[an optimally tuned hybrid (PBE-based, with a spin-orbit correction)] alpha-CsCl (Pm-3m): theoretical excess of the least direct gap over the band gap, by the optimally tuned hybrid = 0.00 eV
[r2SCAN] O4 Rh1 Sb1 (#109): density = 7.15 g/cm³, energy above competing phases = -43 meV/atom, cohesive energy = 4.53 eV/atom
[PBEsol] Ag1 As1 O3 (#2): density = 6.34 g/cm³
[G0W0@r²SCAN (with r²SCAN's spin-orbit coupling added)] PbFCl-type BaIF: theoretical least direct gap by G0W0 with spin-orbit coupling = 6.02 eV, theoretical excess of the least direct gap over the band gap by G0W0 with spin-orbit coupling = 0.00 eV
[HSEsol] Tl4CdCl6 (Im-3m): volume = 33.0 Å³ per atom
[r2SCAN] antiperovskite Sm₃SnN: density = 8.15 g/cm³, energy above competing phases = -14 meV/atom, states at Fermi level = 0.54 per eV per atom
[HSE06] Au2 Ge1 Hg1 Te4 (#23): theoretical band gap = 0.06 eV
[HSE06] O2 Th1 (#62): net moment = 0.00 μB per atom
[r²SCAN+rVV10] Cr1 Ga1 Se2 (#166): density = 5.77 g/cm³, energy above competing phases = 147 meV/atom, cohesive energy = 3.61 eV/atom, states at Fermi level = 0.37 per eV per atom
[PBE] Al1 Ba2 Cl1 S3 (#11): density = 3.32 g/cm³, energy above competing phases = 98 meV/atom, cohesive energy = 4.40 eV/atom
[r2SCAN] B2 Sn1 Te1 Ti4 (#187), NM calculation: volume = 16.0 Å³ per atom
[r²SCAN+U] Fe1 K1 Na1 O3 (#15): volume = 13.5 Å³ per atom
[r²SCAN+rVV10] F2 N2 S5 (#1): volume = 18.8 Å³ per atom
[r2SCAN] Fe5 H3 O8 (#8): net moment = 0.81 μB per atom
[r²SCAN+rVV10] Ag2 Fe1 O4 (#227): largest atomic moment = 1.38 μB, magnetisation = 0.00 T, lead of parallel spins over the best other order = -11 meV per magnetic atom
[HSE06] Br5 Nb1 Xe1 (#2): theoretical least direct gap = 2.53 eV
[r2SCAN] F6 Na1 Sc1 Ti1 (#163): density = 3.11 g/cm³, energy above competing phases = 79 meV/atom, cohesive energy = 5.26 eV/atom
[r²SCAN+U] Co2 Cs5 O7 (#69): volume = 25.6 Å³ per atom
[r2SCAN] Ba1 La2 O10 U2 (#166): net moment = 0.00 μB per atom
[r2SCAN] ordered Sr₀.₅Ca₀.₅MgSi (#11): theoretical band gap = 0.20 eV
[a test of r²SCAN's magnetic order (no splitting calculated)] Ni1 O4 Re1 (#14): mean altermagnetic splitting in HSE06 = 0.000 eV
[r2SCAN] Ir1 O5 Ra2 (#123): largest atomic moment = 1.01 μB, magnetisation = 0.00 T, lead of parallel spins over the best other order = -67.6 meV per magnetic atom
[r²SCAN+rVV10] CsKSe (F-43m): shear modulus = 5 GPa, Young's modulus = 12 GPa
[r²SCAN+U] Ac2 Mn1 Ni1 O6 (#148): energy of formation = -2.84 eV per atom
[r²SCAN+U] Fe2UO6 (P-31m): shear modulus = 81 GPa, Young's modulus = 213 GPa
[LDA against the same mixture] As1 Pd1 Y1 (#189), compare: mixture: energy in LDA above the mixture of its competing phases = -37 meV per atom
[r2SCAN] Ce1 Rh1 Tl5 (#123): energy of formation = -0.26 eV per atom
[r2SCAN] Eu1 In4 Ir1 (#63): shear modulus = 30 GPa, Young's modulus = 80 GPa
[r²SCAN+rVV10] Cs3 Hg1 K1 Se3 (#9): volume = 40.0 Å³ per atom
[PBE] Rb5GdS4 (Pmmn): net moment = 0.70 μB per atom
[r2SCAN] cubic Rb₂KInF₆: electronic permittivity by r2SCAN = 2.02
[a test of r²SCAN's magnetic order (no splitting calculated)] SrGeOsO5 (C2/c): mean altermagnetic splitting in HSE06 = 0.000 eV